Calculated properties

- 3R-CuCrO2 (11-20)/hexagonal BeO (10-10) interface: r²SCAN+rVV10 with HSE06 band edges valence band offset (CuCrO2 relative to BeO) 2.97 eV, conduction band offset (CuCrO2 relative to BeO) -3.36 eV
- hexagonal MoSe2 (0001)/rhombohedral KNdTe2 (0001) interface: r²SCAN+rVV10 with HSE06 band edges (remark: 4f levels left out) valence band offset (MoSe2 relative to KNdTe2) -0.990 eV, conduction band offset (MoSe2 relative to KNdTe2) -1.18 eV
- hexagonal Si3N4 (11-20)/tetragonal ZnSnAs2 (101) interface: r²SCAN+rVV10 with HSE06 band edges valence band offset (Si3N4 relative to ZnSnAs2) -0.941 eV, conduction band offset (Si3N4 relative to ZnSnAs2) 4.21 eV
- trigonal Ge2Sb2Te5 (0001)/cubic Si (100) interface, fit 4: r²SCAN+rVV10 with HSE06 band edges valence band offset (Ge2Sb2Te5 relative to Si) 0.720 eV, conduction band offset (Ge2Sb2Te5 relative to Si) -0.0624 eV
- tetragonal PtS (112)/orthorhombic Sr2Si (001) interface: r²SCAN+rVV10 with HSE06 band edges valence band offset (PtS relative to Sr2Si) -0.650 eV, conduction band offset (PtS relative to Sr2Si) 0.125 eV
- rhombohedral CrCl3 (0001)/cubic Si (111) interface: r²SCAN+rVV10 with HSE06 band edges valence band offset (CrCl3 relative to Si) -2.81 eV, conduction band offset (CrCl3 relative to Si) -0.0177 eV
- R-3m Ba3Nb2O8(0001) on Fm-3m Rb2O(111), fit 2: r²SCAN+rVV10 with HSE06 band edges valence band offset (Ba3Nb2O8 relative to Rb2O) -2.52 eV, conduction band offset (Ba3Nb2O8 relative to Rb2O) 0.924 eV
- cubic BaO (100)/trigonal La2O3 (0001) interface: r²SCAN+rVV10 with HSE06 band edges valence band offset (BaO relative to La2O3) 0.675 eV, conduction band offset (BaO relative to La2O3) -1.37 eV